DFT results

When CdZn3SeTe3 [Pmm2] (on the lattice of MgZn3SeTe3) is calculated with HSE, the calculated electronic band gap is 2.0 eV.